Computed values

calcium interstitial in amorphous SiBCN with 8% hydrogen, total charge 0, sample mean over the set of cells
functional: r2SCAN
remark: the glass is a bond-switching model
Bader charge of Ca (at the transition state of migration): 1.60 e
net spin moment (at the transition state of migration): 0 μB
distance from Ca to its nearest atom (at the transition state of migration): 2.26 Å
strain energy of the glass (at the transition state of migration): 3.67 eV